With r2SCAN+SOC, we obtain for Au1 Ga3 Mg3 Pd2 [#189] (remark: doubtful) a density of states within about 0.4 eV of the Fermi level of 0.287 states/eV per atom.
Calculations on Al1 In1 Sc4 [#38] with DFT-LDA yield a density of states within about 0.4 eV of the Fermi level of 1.208 states/eV per atom.
Calculations on Au1 Pd3 Sb6 Sn2 [#148] with sX-LDA yield a density of states within about 0.4 eV of the Fermi level of 0.415 states/eV per atom.
Calculations on a neutral aluminum vacancy (V_Al) in Al1 Nb1 Ni1 Ru1 [#119] (supercell of 32 atoms) with HSE12s yield a density of states within about 0.4 eV of the Fermi level of 0.335 states/eV per atom.